Simulation summary

1. pyrophanite (MnTiO3) (R-3), gap: HSE06, wavelength: 589, thickness: 500: r²SCAN+U with independent particles and HSE06's gap, where absorption reaches 1 per μm (remark: by direct transitions alone, 0.06 eV above the indirect gap) photon energy at α = 1 × 10⁴ cm⁻¹ 3.64 eV
2. Ag4HgGe2S7 (Cc), gap: HSE06, wavelength: 589, thickness: 500: r²SCAN with independent particles and HSE06's gap, where absorption reaches 1 per μm photon energy at α = 1 × 10⁴ cm⁻¹ 1.72 eV
3. La2NBr2F (Ibam), gap: G0W0, wavelength: 589, thickness: 500: r²SCAN with independent particles and G0W0's gap, where absorption reaches 1 per μm (remark: 0.83 eV above the gap) photon energy at α = 1 × 10⁴ cm⁻¹ 5.53 eV
4. YAlSe3 (P21/c), gap: HSE06, wavelength: 589, thickness: 500: r²SCAN with independent particles and HSE06's gap, where absorption reaches 1 per μm (remark: by direct transitions alone, 0.27 eV above the indirect gap) photon energy at α = 1 × 10⁴ cm⁻¹ 2.88 eV
5. Al2MoO6 (P42/mnm), gap: HSE06, wavelength: 589, thickness: 500: r²SCAN with independent particles and HSE06's gap, where absorption reaches 1 per μm (remark: 0.91 eV above the gap) photon energy at α = 1 × 10⁴ cm⁻¹ 3.12 eV
6. Rb4ZrTe4 (P42/nmc), gap: HSE06, wavelength: 589, thickness: 500: r²SCAN with independent particles and HSE06's gap, where absorption reaches 1 per μm photon energy at α = 1 × 10⁴ cm⁻¹ 3.14 eV
7. Cu2SiS3 (Cmc21), gap: HSE06, wavelength: 589, thickness: 500: r²SCAN with independent particles and HSE06's gap, where absorption reaches 1 per μm (remark: by direct transitions alone, 0.51 eV above the indirect gap) photon energy at α = 1 × 10⁴ cm⁻¹ 3.00 eV
8. zircon-type yttrium orthovanadate, gap: HSE06, wavelength: 589, thickness: 500: r²SCAN with independent particles and HSE06's gap, where absorption reaches 1 per μm (remark: 0.36 eV above the gap) photon energy at α = 1 × 10⁴ cm⁻¹ 4.85 eV
9. orthorhombic calcium titanate, gap: G0W0, wavelength: 589, thickness: 500: r²SCAN with independent particles and G0W0's gap, where absorption reaches 1 per μm photon energy at α = 1 × 10⁴ cm⁻¹ 4.29 eV